Simulation summary

We ran LDA on TiHfGe2Si2 (100) [C2] (4.3 Å film) and found that its near-Fermi-level density of states (DOS, window half-width ≈ 0.2 eV) is 0.615 states/eV per atom. We ran r²SCAN on marcasite FeTe2 (110) [Pnnm] (11.9 Å film) (remark: doubtful) and found that its near-Fermi-level density of states (DOS, window half-width ≈ 0.2 eV) is 0.724 states/eV per atom.